First-principles data

At the PBEsol level, In2AsSb in P-4m2, tetragonal (remark: doubtful) shows a stiffness matrix element C44 of 28.38 GPa, a ν_VRH of 0.311, an estimated Vickers hardness (empirical correlation) of 3.142 GPa, an aggregate compressional wave velocity V_P of 3.670 km/s, a polycrystalline transverse sound velocity of 1.921 km/s and a Debye temperature from elastic constants of 202.8 K. At the r2SCAN level, TaNbO5 in Pmc21, orthorhombic (ε_biax = -1.5% in the (010) plane) shows an effective mass of electrons of 0.81 m₀. According to r²SCAN+rVV10+SOC, PbGe4Si7 in Cm (remark: doubtful: it includes the strain energy of another functional's geometry) has a formation enthalpy of 0.12 eV atom⁻¹. At the LDA level, Pt2NiCu9 in P4/mmm, tetragonal (ε_biax = -3% in the (110) plane) shows an ε_⊥ (normal to the (110) plane) of 3.542 %. According to LDA, In2Ga2P3Sb in Amm2 (+1.5% shear strain between [001] and [010]) has a calculated bandgap energy of 0.00 eV. At the HSE06@PBE level, a 2D sheet of InCl shows an electron affinity of 2.25 eV. At the PET-OMAD-S (machine-learned potential) level, ScBN2 in Pna21, orthorhombic (5 GPa) shows a V/N of 8.8 Å3/atom. According to PBEsol, Cd2Hg2SeSTe2 in Pmm2, orthorhombic has a formation enthalpy of -0.30 eV atom⁻¹.